AuRh3Zr2 (space group P-3m1, no. 164)
functional: r2SCAN meta-GGA
mean net atomic charge of Zr from Bader analysis: 1.73 e
mean net atomic charge of Rh from Bader analysis: -0.90 e
mean net atomic charge of Au from Bader analysis: -0.77 e

Pd14CrTe (space group P4/mmm, no. 123)
functional: r2SCAN meta-GGA
mean net atomic charge of Cr from Bader analysis: 1.03 e
mean net atomic charge of Pd from Bader analysis: -0.11 e
mean net atomic charge of Te from Bader analysis: 0.49 e

Cs3B12H12Br (space group R-3m, no. 166)
functional: r2SCAN meta-GGA
mean net atomic charge of Cs from Bader analysis: 0.87 e
mean net atomic charge of B from Bader analysis: 0.50 e
mean net atomic charge of H from Bader analysis: -0.65 e
mean net atomic charge of Br from Bader analysis: -0.83 e

holmium oxysulfate (space group C2/c, no. 15)
functional: r2SCAN meta-GGA
mean net atomic charge of Ho from Bader analysis: 2.23 e
mean net atomic charge of S from Bader analysis: 4.10 e
mean net atomic charge of O from Bader analysis: -1.43 e

ZnZr5Sb9 (space group P4/n, no. 85)
functional: r2SCAN meta-GGA
mean net atomic charge of Zr from Bader analysis: 1.45 e
mean net atomic charge of Zn from Bader analysis: -0.20 e
mean net atomic charge of Sb from Bader analysis: -0.78 e

BaK2Sb2O7 (space group I4/mmm, no. 139)
functional: r2SCAN meta-GGA
mean net atomic charge of K from Bader analysis: 0.85 e
mean net atomic charge of Ba from Bader analysis: 1.58 e
mean net atomic charge of Sb from Bader analysis: 3.03 e
mean net atomic charge of O from Bader analysis: -1.33 e

Al8ScCa3 (space group R3m, no. 160)
functional: r2SCAN meta-GGA
mean net atomic charge of Ca from Bader analysis: 1.26 e
mean net atomic charge of Sc from Bader analysis: 1.38 e
mean net atomic charge of Al from Bader analysis: -0.64 e

Ir2SrGeSi (space group I4mm, no. 107)
functional: r2SCAN meta-GGA
mean net atomic charge of Sr from Bader analysis: 1.40 e
mean net atomic charge of Ir from Bader analysis: -1.19 e
mean net atomic charge of Ge from Bader analysis: 0.05 e
mean net atomic charge of Si from Bader analysis: 0.94 e

Sr3Pt4As4 (space group Immm)
functional: r2SCAN meta-GGA
mean net atomic charge of Sr from Bader analysis: 1.46 e
mean net atomic charge of Pt from Bader analysis: -0.84 e
mean net atomic charge of As from Bader analysis: -0.26 e

GaZn3Th (space group I4mm, no. 107)
functional: r2SCAN meta-GGA
mean net atomic charge of Th from Bader analysis: 1.68 e
mean net atomic charge of Zn from Bader analysis: -0.34 e
mean net atomic charge of Ga from Bader analysis: -0.65 e

NaCs2AsS4 (space group C2/m, no. 12)
functional: r2SCAN+rVV10
mean net atomic charge of Cs from Bader analysis: 0.82 e
mean net atomic charge of Na from Bader analysis: 0.86 e
mean net atomic charge of As from Bader analysis: 1.21 e
mean net atomic charge of S from Bader analysis: -0.93 e

In5Ho3 (space group Cmcm, no. 63)
functional: r2SCAN meta-GGA
mean net atomic charge of Ho from Bader analysis: 1.40 e
mean net atomic charge of In from Bader analysis: -0.84 e

Zn6Rh2Mg (space group C2/m, no. 12)
functional: r2SCAN meta-GGA
mean net atomic charge of Mg from Bader analysis: 1.59 e
mean net atomic charge of Rh from Bader analysis: -0.96 e
mean net atomic charge of Zn from Bader analysis: 0.06 e

EuGe3I8 (space group P3m1, no. 156)
functional: r2SCAN+rVV10
mean net atomic charge of Eu from Bader analysis: 1.42 e
mean net atomic charge of Ge from Bader analysis: 0.76 e
mean net atomic charge of I from Bader analysis: -0.46 e

CaBa4Cl10 (space group R-3m, no. 166)
functional: r2SCAN+rVV10
mean net atomic charge of Ba from Bader analysis: 1.62 e
mean net atomic charge of Ca from Bader analysis: 1.65 e
mean net atomic charge of Cl from Bader analysis: -0.81 e

UFeCl6 (space group C2/m, no. 12)
functional: r2SCAN+U+rVV10
mean net atomic charge of Fe from Bader analysis: 1.38 e
mean net atomic charge of U from Bader analysis: 2.41 e
mean net atomic charge of Cl from Bader analysis: -0.63 e